When Y3Zn2Al (P4/mmm) is calculated with HSE06, the C33 is 91.04 GPa, the C44 is 63.51 GPa, the ν_H is 0.227, the longitudinal wave velocity of the polycrystalline aggregate is 4.842 km s⁻¹, the v_t (polycrystal) is 2.877 km s⁻¹ and the Θ_D (elastic) is 332.6 K.

In experiments on MoC (phase not stated), the Poisson's ratio is 0.2038 (298 K, sample density 7.60 g/cm3, not fully dense). When gamma-MoC is calculated with PBEsol, the C33 is 901.9 GPa, the C44 is 273.5 GPa, the largest normal-mode wavenumber at the simulation cell's Brillouin-zone center is 635.3 cm-1, the ν_H is 0.218, the longitudinal wave velocity of the polycrystalline aggregate is 9.029 km s⁻¹ and the v_t (polycrystal) is 5.422 km s⁻¹.

We ran PBEsol on Sc4AsS4 (I4/m, No. 87) and found that its C33 is 204.9 GPa, its C44 is 41.99 GPa, its ν_H is 0.230, its longitudinal wave velocity of the polycrystalline aggregate is 6.429 km s⁻¹, its v_t (polycrystal) is 3.808 km s⁻¹ and its Θ_D (elastic) is 467.2 K.

When Sc3Pt2 (P-3m1) is calculated with PBEsol, the C33 is 178.8 GPa, the C44 is 56.43 GPa, the Drude plasma energy ħω_p averaged over directions is 3.843 eV, the bare in-plane plasma frequency ω_p,ab is 3.704 eV, the Drude plasma frequency for light polarized along c is 4.107 eV and the directionally averaged resistivity–mean free path product is 16.31 10⁻¹⁶ Ω m².

When Au4NiMg2 (I4/mmm, No. 139) is calculated with PBEsol, the C33 is 141.9 GPa, the C44 is 58.64 GPa, the ν_H is 0.317, the longitudinal wave velocity of the polycrystalline aggregate is 3.848 km s⁻¹, the v_t (polycrystal) is 1.990 km s⁻¹ and the Θ_D (elastic) is 257.8 K.

We ran PBEsol on PbSrP (P4/nmm, No. 129) and found that its C33 is 89.46 GPa, its C44 is 17.35 GPa, its ν_H is 0.271, its longitudinal wave velocity of the polycrystalline aggregate is 3.424 km s⁻¹, its v_t (polycrystal) is 1.919 km s⁻¹ and its Θ_D (elastic) is 206.8 K.

We ran LDA on NiRh2MgC (P4/mmm, No. 123) and found that its C33 is 371.9 GPa, its C44 is 76.48 GPa, its ν_H is 0.300, its longitudinal wave velocity of the polycrystalline aggregate is 6.631 km s⁻¹, its v_t (polycrystal) is 3.547 km s⁻¹ and its Θ_D (elastic) is 515.3 K.

We ran PBEsol on Cu3SbTe4 (I-42m) and found that its C33 is 73.37 GPa, its C44 is 24.84 GPa, its ν_H is 0.356, its longitudinal wave velocity of the polycrystalline aggregate is 3.614 km s⁻¹, its v_t (polycrystal) is 1.711 km s⁻¹ and its Θ_D (elastic) is 190.6 K.

We ran PBEsol on Nb2ScSi2 (P4/mbm, No. 127) and found that its C33 is 291.5 GPa, its C44 is 134.9 GPa, its ν_H is 0.210, its longitudinal wave velocity of the polycrystalline aggregate is 7.453 km s⁻¹, its v_t (polycrystal) is 4.515 km s⁻¹ and its Θ_D (elastic) is 588.1 K.

We ran LDA on Al3P2N (I-4m2, No. 119) and found that its C33 is 138.9 GPa, its C44 is 71.85 GPa, its ν_H is 0.273, its empirical-model Hv is 8.935 GPa, its longitudinal wave velocity of the polycrystalline aggregate is 8.380 km s⁻¹ and its v_t (polycrystal) is 4.680 km s⁻¹.

We ran PBEsol on AuPt2Mg3 (P4/mmm, No. 123) and found that its C33 is 141.8 GPa, its C44 is 77.07 GPa, its ν_H is 0.308, its longitudinal wave velocity of the polycrystalline aggregate is 4.056 km s⁻¹, its v_t (polycrystal) is 2.137 km s⁻¹ and its Θ_D (elastic) is 282.5 K.

We ran HSE12 on PbGe7 (P-4m2, No. 115) and found that its C33 is 113.0 GPa, its C44 is 57.07 GPa, its ν_H is 0.208, its longitudinal wave velocity of the polycrystalline aggregate is 4.620 km s⁻¹, its v_t (polycrystal) is 2.805 km s⁻¹ and its Θ_D (elastic) is 316.7 K.

We ran r2SCAN on LuCoIrGe2 (I-4m2) and found that its C33 is 271.4 GPa, its C44 is 77.05 GPa, its ν_H is 0.291, its longitudinal wave velocity of the polycrystalline aggregate is 4.726 km s⁻¹, its v_t (polycrystal) is 2.564 km s⁻¹ and its Θ_D (elastic) is 336.6 K.

We ran PBEsol on La4Ba3S9 (R3, No. 146) and found that its C33 is 87.39 GPa, its C44 is 18.76 GPa, its ν_H is 0.344, its longitudinal wave velocity of the polycrystalline aggregate is 4.216 km s⁻¹, its v_t (polycrystal) is 2.056 km s⁻¹ and its Θ_D (elastic) is 218.8 K.

We ran PBEsol on Zr6CN5 (P4/mmm) and found that its C33 is 563.2 GPa, its C44 is 129.0 GPa, its ν_H is 0.247, its longitudinal wave velocity of the polycrystalline aggregate is 8.100 km s⁻¹, its v_t (polycrystal) is 4.696 km s⁻¹ and its Θ_D (elastic) is 678.6 K.

We ran PBEsol on GaIn2NAs2 (P3m1, No. 156) and found that its C33 is 150.0 GPa, its C44 is 25.31 GPa, its ν_H is 0.319, its empirical-model Hv is 4.546 GPa, its longitudinal wave velocity of the polycrystalline aggregate is 4.382 km s⁻¹ and its v_t (polycrystal) is 2.259 km s⁻¹.